Computed values

Task: estimate the r²SCAN result for a neutral Al vacancy in antiperovskite AlSm₃C (40-atom cell) (remark: doubtful).
Answer: total magnetic moment per cell 134.4 Bohr magnetons

Task: estimate the revTPSS result for a Sb atom occupying a Se lattice site (site 4 of 7) in Sn₃HfSSe₇ (space group P3m1) (1 in 21) (remark: doubtful: the moment doesn't fit the electron count, so bands are partly filled on this k-mesh).
Answer: total magnetic moment per cell 0.750 Bohr magnetons and highest spin moment of any atom 0.114 Bohr magnetons

Q: What does SCAN+rVV10 give for neutral Li in an interstitial position in MnB₂TiO₆ (space group R3̄) (40-atom cell)?
A: The total magnetic moment per cell is 21 Bohr magnetons and the highest spin moment of any atom is 4.520 Bohr magnetons.

Q: What does LDA give for a Sb atom occupying a Mo lattice site in VMoS₂Se₂ (space group P6̄m2) (1 in 4) (remark: doubtful)?
A: The total magnetic moment per cell is 2.032 Bohr magnetons.

Q: What does rVV10 give for a Ni atom occupying a Sb lattice site in rhombohedral diantimony tritelluride (space group R3̄m) (1 in 14)?
A: The total magnetic moment per cell is 1.074 Bohr magnetons and the highest spin moment of any atom is 0.608 Bohr magnetons.

Task: estimate the TM result for As substituting for S (site 1 of 2) in Cd7S4Se3 (space group R3) (1 in 8) (remark: doubtful).
Answer: total magnetic moment per cell 1 Bohr magnetons and highest spin moment of any atom 0.153 Bohr magnetons

Q: What does HSE06 give for a Se atom occupying a Ni lattice site (site 2 of 2) in La-438 (space group I4/mmm) (1 in 6)?
A: The total magnetic moment per cell is 4 Bohr magnetons and the highest spin moment of any atom is 0.950 Bohr magnetons.

Q: What does LDA give for a P atom occupying a Se lattice site in Zn₃Cd₃S₄Se₂ (space group P4̄m2) (1 in 4) (remark: doubtful)?
A: The total magnetic moment per cell is 0.000 Bohr magnetons and the highest spin moment of any atom is 0.000 Bohr magnetons.

Task: estimate the r²SCAN result for a neutral Sc vacancy (site 2 of 2) in Ag₃PdSc₃O₈ (space group C2/m) (30-atom cell).
Answer: total magnetic moment per cell 3 Bohr magnetons and highest spin moment of any atom 0.672 Bohr magnetons

Q: What does r²SCAN give for Ni substituting for C in Ag2CO3 (space group P21/m) (1 in 6) (remark: doubtful: the moment doesn't fit the electron count, so bands are partly filled on this k-mesh)?
A: The total magnetic moment per cell is 3.256 Bohr magnetons and the highest spin moment of any atom is 1.871 Bohr magnetons.

Task: estimate the r²SCAN+rVV10 result for a Sb atom occupying a Se lattice site (next to 4 Cd) in Cd₄MgSe₅ (space group I4̄) (1 in 15).
Answer: total magnetic moment per cell 1 Bohr magnetons and highest spin moment of any atom 0.312 Bohr magnetons

Task: estimate the optB88-vdW result for a Zn atom occupying a Ge lattice site in CaIrO3-type magnesium metagermanate (1 in 6).
Answer: total magnetic moment per cell 2 Bohr magnetons and highest spin moment of any atom 0.310 Bohr magnetons